Calculated properties

Calculations on a S substitutional on O (SO) (next to 1 Cd and 5 Mg) in ordered Mg0.75Cd0.25O in No. 65 (1 in 16) with HSE06 yield a lattice constant a of 6.258 Å, a lattice constant b of 8.929 Å, a lattice constant c of 3.103 Å, a mean distance from the doped site to its 6 nearest neighbours of 2.388 Å and a change in volume per atom of 4.986 %.